DFT results

Q: What does r2SCAN meta-GGA give for O-substituted wurtzite AlN (anion-site fraction 6.25%) with compensating cation vacancies (cation-site fraction 2.08%) ((0001) film at -1% biaxial strain, Al47N45O3 cell) (remark: the same calculation in r2SCAN+rVV10 missed its lab check)?
A: The optical permittivity perpendicular to c is 4.05 and the optical permittivity along c is 4.25.

Q: What does DFT-LDA give for P6_3mc AlN ((0001) film at -3% biaxial strain) (remark: the same calculation in r2SCAN+rVV10 missed its lab check)?
A: The optical permittivity perpendicular to c is 4.38 and the optical permittivity along c is 4.68.

Q: What does DFT-LDA give for wurtzite Al0.75Sc0.25N with O on 6.25% of the anion sites and compensating vacancies on 2.08% of the cation sites ((0001) film at -3% biaxial strain, one quasi-random Al35Sc12N45O3 cell) (remark: the same calculation in r2SCAN+rVV10 missed its lab check)?
A: The optical permittivity perpendicular to c is 4.99 and the optical permittivity along c is 5.18.

Task: estimate the r²SCAN+rVV10 result for wurtzite ZnO with Be on 25% of the cation sites ((0001) film at +2% biaxial strain, one quasi-random Zn36Be12O48 cell) (remark: this method missed its lab check).
Answer: optical permittivity perpendicular to c 3.91 and optical permittivity along c 3.94

Task: estimate the DFT-LDA result for Zn-Zr co-doped wurtzite AlN with 8.33% Zn and 8.33% Zr on the cation sites ((0001) film at +3% biaxial strain, one quasi-random Al40Zn4Zr4N48 cell) (remark: the same calculation in r2SCAN+rVV10 missed its lab check).
Answer: optical permittivity perpendicular to c 5.11 and optical permittivity along c 5.41

Q: What does DFT (PBEsol) give for wurtzite-type Al0.75Sc0.25N with yttrium substituted on 16.7% of the cation sites ((0001) film at +2% biaxial strain, one quasi-random Al28Sc12Y8N48 cell) (remark: the same calculation in r2SCAN+rVV10 missed its lab check)?
A: The optical permittivity perpendicular to c is 5.77 and the optical permittivity along c is 6.09.

Q: What does r²SCAN+rVV10 give for wz-Al0.75Sc0.25N with Si and compensating vacancies on 6.25% and 2.08% of the cation lattice sites, respectively ((0001) film at 0% biaxial strain, one quasi-random Al32Sc12Si3N48 cell) (remark: this method missed its lab check)?
A: The optical permittivity perpendicular to c is 4.80 and the optical permittivity along c is 5.02.

Q: What does r²SCAN+rVV10 give for wurtzite-type GaN with yttrium substituted on 16.7% of the cation sites ((0001) film at +2% biaxial strain, one quasi-random Ga40Y8N48 cell) (remark: this method missed its lab check)?
A: The optical permittivity perpendicular to c is 5.90 and the optical permittivity along c is 5.89.

Q: What does DFT (PBEsol) give for Mg-Hf co-doped wurtzite AlN with 8.33% Mg and 8.33% Hf on the cation sites (stress-free, one quasi-random Al40Mg4Hf4N48 cell) (remark: the same calculation in r2SCAN+rVV10 missed its lab check)?
A: The optical permittivity perpendicular to c is 4.88 and the optical permittivity along c is 5.19.

Q: What does r²SCAN+rVV10 give for wz-Al0.67Sc0.33N with Si and compensating vacancies on 18.8% and 6.25% of the cation lattice sites, respectively (stress-free, one quasi-random Al20Sc16Si9N48 cell) (remark: this method missed its lab check)?
A: The optical permittivity perpendicular to c is 5.08 and the optical permittivity along c is 5.24.

Q: What does r²SCAN+rVV10 give for wurtzite AlN with Ca on 8.33% of the cation sites and Ti on 8.33% of the cation sites ((0001) film at -3% biaxial strain, one quasi-random Al40Ca4Ti4N48 cell) (remark: this method missed its lab check)?
A: The optical permittivity perpendicular to c is 4.68 and the optical permittivity along c is 5.00.

Task: estimate the HSE06 hybrid DFT result for wurtzite Ga0.75Sc0.25N with Y on 8.33% of the cation sites (stress-free, one quasi-random Ga32Sc12Y4N48 cell) (remark: the same calculation in r2SCAN+rVV10 missed its lab check).
Answer: optical permittivity perpendicular to c 5.43 and optical permittivity along c 5.54

Q: What does DFT (PBEsol) give for wurtzite AlN with Zn on 16.7% of the cation sites and V on 8.33% of the cation sites (stress-free, one quasi-random Al36Zn8V4N48 cell) (remark: the same calculation in r2SCAN+rVV10 missed its lab check; the gap is narrow, which makes responses unsure)?
A: The optical permittivity perpendicular to c is 5.77 and the optical permittivity along c is 6.22.

Task: estimate the r²SCAN+rVV10 result for wurtzite-type GaN with indium substituted on 16.7% of the cation sites ((0001) film at -2% biaxial strain, one quasi-random Ga40In8N48 cell) (remark: this method missed its lab check).
Answer: optical permittivity perpendicular to c 5.57 and optical permittivity along c 5.92

Q: What does DFT-LDA give for Zn-Ti co-doped wurtzite GaN with 4.17% Zn and 4.17% Ti on the cation sites (stress-free, one quasi-random Ga44Zn2Ti2N48 cell) (remark: the same calculation in r2SCAN+rVV10 missed its lab check)?
A: The optical permittivity perpendicular to c is 5.86 and the optical permittivity along c is 6.09.

Task: estimate the HSE06 hybrid DFT result for Ca-Si co-doped wurtzite AlN with 4.17% Ca and 4.17% Si on the cation sites (stress-free, one quasi-random Al44Ca2Si2N48 cell) (remark: the same calculation in r2SCAN+rVV10 missed its lab check).
Answer: optical permittivity perpendicular to c 4.19 and optical permittivity along c 4.35